First-principles data

Within r²SCAN, MgPdAgZn (space group F-43m) is found to have an average Bader charge of Mg of 1.60 e, an average Bader charge of Pd of -1.12 e, an average Bader charge of Ag of -0.68 e and an average Bader charge of Zn of 0.20 e. KHg (space group P-1) was studied in r²SCAN, where its ε′(633 nm) equals -4.1 and its imaginary relative permittivity (2nk) at 633 nm equals 2.8.